| compound | space group | system | theory | remark | maximum zone-center phonon frequency (no LO-TO splitting) [cm^-1] |
|---|---|---|---|---|---|
| tetragonal La2Pd3CuGa4 | P-4m2 | - | PET-OMAD-S (machine-learned potential) | doubtful: it relaxed to a cell whose proportions differ from the given one's by over 8%; without LO-TO splitting | 215 |
| cubic CoP2 | Pa-3 | - | DFT-PBEsol | without LO-TO splitting | 415 |
| tetragonal AgInGa5 | P4/mmm | - | DFT-HSE06 | without LO-TO splitting | 156 |
| PbFI | - | 2D form, uniaxial strain of +1% in the sheet plane, transverse to the shortest primitive vector | DFT-PBEsol | without LO-TO splitting | 328 |